## Cd8La2LiZn in Pmm2
PBEsol results
remark: doubtful: the cell and its end members may not have kept one structure
mixing enthalpy with respect to Pmma Cd4LaZn and Pmma Cd4LaLi: 1.852 meV per atom